Computed values

compound	case	theory	remark	ΔE of reaction with adsorbates at infinite separation [eV]
dissociation of adsorbed HCOOH into adsorbed HCOO and H on Ir(111) at an EtCp precoverage of 1.9 nm⁻²	supercell area of 1.61 nm²	optB88-vdW//rev-vdW-DF2	not checked against measurements	-0.50